Calculated properties

| Crystal | Case | Method | Remark | Result |
|---|---|---|---|---|
| gaseous TaCl4(dmp)⁻ | doublet, anion of: tetrachloro(3-dimethylaminopropyl)tantalum | ωB97X-D3(BJ) | - | minimum Ta–Cl distance between central atom and ligand 2.365 Å; longest center-to-ligand Ta–Cl distance 2.440 Å; center-to-ligand Ta-C separation 2.208 Å; d(Ta–N) 2.442 Å; minimum C-Ta-Cl angle 86 deg; largest C–Ta–Cl bond angle 157 deg |
| gaseous TaCl4(OiPr) | name: tetrachloro(isopropoxo)tantalum | ωB97X-D3(BJ) | - | minimum Ta–Cl distance between central atom and ligand 2.296 Å; longest center-to-ligand Ta–Cl distance 2.344 Å; d(Ta–O) 1.813 Å; smallest Cl–Ta–Cl valence angle 88 deg; maximum bond angle θ(Cl-Ta-Cl) 176 deg; minimum Cl-Ta-O angle 90 deg |
| gaseous TaCl5 | - | PBE0-D3(BJ) | - | shortest center-to-ligand Ta-Cl bond length 2.265 Å; largest central-atom-to-ligand Ta-Cl bond distance 2.313 Å; IAO atomic charge at the Ta centre 1.30 e; central-atom Ta net charge from Bader charge analysis 2.60 e |
| gaseous TaCl4(OPh)⁻ | doublet, anion of: tetrachloro(phenoxo)tantalum | ωB97X-D3(BJ) | - | minimum Ta–Cl distance between central atom and ligand 2.350 Å; longest center-to-ligand Ta–Cl distance 2.420 Å; d(Ta–O) 1.895 Å; smallest Cl–Ta–Cl valence angle 90 deg; maximum bond angle θ(Cl-Ta-Cl) 180 deg; minimum Cl-Ta-O angle 89 deg |
| gaseous TaCl4(OSiMe3)⁻ | doublet, anion of: tetrachloro(trimethylsiloxo)tantalum | ωB97X-D3(BJ) | - | minimum Ta–Cl distance between central atom and ligand 2.361 Å; longest center-to-ligand Ta–Cl distance 2.440 Å; d(Ta–O) 1.871 Å; smallest Cl–Ta–Cl valence angle 88 deg; maximum bond angle θ(Cl-Ta-Cl) 176 deg; minimum Cl-Ta-O angle 91 deg |
| gaseous TaCl2(OH)3 | - | PBE0-D3(BJ) | - | shortest Ta–Cl bond distance between the central atom and a ligand 2.295 Å; upper end of the range of central Ta to ligand Cl distances 2.398 Å; shortest Ta–O bond distance between the central atom and a ligand 1.858 Å; upper end of the range of central Ta to ligand O distances 1.897 Å; IAO atomic charge at the Ta centre 1.73 e; central-atom Ta charge from Bader charge analysis 2.92 e |
| gaseous TaCl5(thf) | name: pentachloro(tetrahydrofuran)tantalum | ωB97X-D3(BJ) | - | minimum Ta–Cl distance between central atom and ligand 2.264 Å; longest center-to-ligand Ta–Cl distance 2.329 Å; d(Ta–O) 2.219 Å; smallest Cl–Ta–Cl valence angle 89 deg; maximum bond angle θ(Cl-Ta-Cl) 169 deg; minimum Cl-Ta-O angle 84 deg |
| gaseous TaCl5(CO)⁺ | doublet, cation of: carbonylpentachlorotantalum | ωB97X-D3(BJ) | - | minimum Ta–Cl distance between central atom and ligand 2.212 Å; longest center-to-ligand Ta–Cl distance 2.432 Å; d(Ta–C) 2.463 Å; minimum C-Ta-Cl angle 78 deg; largest C–Ta–Cl bond angle 175 deg; smallest Cl–Ta–Cl valence angle 63 deg |
| gaseous TaCl4(NHEt) | - | PBE0-D3(BJ) | - | shortest Ta–Cl bond distance between the central atom and a ligand 2.292 Å; upper end of the range of central Ta to ligand Cl distances 2.330 Å; interatomic distance between the central tantalum atom and the nitrogen atom of the ligand 1.929 Å; IAO atomic charge at the Ta centre 1.39 e; central-atom Ta charge from Bader charge analysis 2.64 e |
| gaseous TaCl4(OCH2CF3)⁺ | doublet, rearranged, cation of: tetrachloro(2,2,2-trifluoroethoxo)tantalum | ωB97X-D3(BJ) | - | shortest Ta–Cl interatomic distance 2.210 Å; d(Ta–O) 1.840 Å |
| gaseous TaCl4(StBu) | name: (tert-butanethiolato)tetrachlorotantalum | ωB97X-D3(BJ) | - | minimum Ta–Cl distance between central atom and ligand 2.290 Å; longest center-to-ligand Ta–Cl distance 2.312 Å; d(Ta–S) 2.313 Å; smallest Cl–Ta–Cl valence angle 89 deg; maximum bond angle θ(Cl-Ta-Cl) 179 deg; minimum Cl-Ta-S angle 85 deg |
| gaseous TaCl3Br2 | name: dibromotrichlorotantalum | ωB97X-D3(BJ) | - | minimum Ta–Cl distance between central atom and ligand 2.267 Å; longest center-to-ligand Ta–Cl distance 2.310 Å; center-to-ligand Ta-Br separation 2.415 Å; Br–Ta–Br valence angle 119 deg; minimum Br-Ta-Cl angle 90 deg; largest Br–Ta–Cl bond angle 120 deg |
| gaseous TaCl5(CO)⁻ | doublet, anion of: carbonylpentachlorotantalum | ωB97X-D3(BJ) | - | minimum Ta–Cl distance between central atom and ligand 2.359 Å; longest center-to-ligand Ta–Cl distance 2.408 Å; d(Ta–C) 2.211 Å; minimum C-Ta-Cl angle 78 deg; largest C–Ta–Cl bond angle 180 deg; smallest Cl–Ta–Cl valence angle 90 deg |
| gaseous TaCl4(NiPr2) | - | PBE0-D3(BJ) | - | shortest Ta–Cl bond distance between the central atom and a ligand 2.286 Å; upper end of the range of central Ta to ligand Cl distances 2.354 Å; interatomic distance between the central tantalum atom and the nitrogen atom of the ligand 1.898 Å; IAO atomic charge at the Ta centre 1.35 e; central-atom Ta charge from Bader charge analysis 2.61 e |
| gaseous TaCl5(PH3)⁺ | doublet, in loosely held pieces, cation of: pentachloro(phosphine)tantalum | ωB97X-D3(BJ) | DFT may falsely share the charge between the ion's pieces | shortest Ta–Cl interatomic distance 2.233 Å; d(Ta–P) 4.197 Å |
| gaseous TaCl5(NH2Me) | - | PBE0-D3(BJ) | - | shortest Ta–Cl bond distance between the central atom and a ligand 2.269 Å; upper end of the range of central Ta to ligand Cl distances 2.332 Å; interatomic distance between the central tantalum atom and the nitrogen atom of the ligand 2.328 Å; IAO atomic charge at the Ta centre 1.33 e; central-atom Ta charge from Bader charge analysis 2.68 e |